First-principles data

crystal & space group & functional & result \\
\hline
aluminum tin germanide AlSn2Ge2 & I-4 & r²SCAN+rVV10 & plasma frequency along a 3.79 eV; plasma frequency along b 3.79 eV; plasma frequency along c 4.00 eV; highest plasma frequency of any direction 4.00 eV \\
PdIn intermetallic & P6/mmm & r²SCAN+rVV10 & plasma frequency along a 3.49 eV; plasma frequency along b 3.49 eV; plasma frequency along c 8.30 eV; highest plasma frequency of any direction 8.30 eV \\
BiGeO4 & I41/a & r²SCAN+rVV10 & plasma frequency along a 1.78 eV; plasma frequency along b 1.78 eV; plasma frequency along c 1.92 eV; highest plasma frequency of any direction 1.92 eV \\
Ag3CdIn4 intermetallic & R-3m & r²SCAN+rVV10 & plasma frequency along a 9.17 eV; plasma frequency along b 9.17 eV; plasma frequency along c 6.94 eV; highest plasma frequency of any direction 9.17 eV \\
bismuth titanium selenide BiTiSe2 & R-3m & r²SCAN+rVV10 & plasma frequency along a 5.04 eV; plasma frequency along b 5.04 eV; plasma frequency along c 2.41 eV; highest plasma frequency of any direction 5.04 eV \\
TiWO4 & Cmmm & r²SCAN+rVV10 & plasma frequency along a 3.18 eV; plasma frequency along b 2.28 eV; plasma frequency along c 2.41 eV; highest plasma frequency of any direction 3.18 eV \\
RbPd2P2 & Cmcm & r2SCAN meta-GGA & plasma frequency along a 3.55 eV; plasma frequency along b 4.64 eV; plasma frequency along c 0.29 eV; ratio of the middle to the lowest plasma frequency 11.8 \\
IrSn2 & Fm-3m & r²SCAN+rVV10 & plasma frequency along a 6.06 eV; plasma frequency along b 6.06 eV; plasma frequency along c 6.06 eV; highest plasma frequency of any direction 6.06 eV \\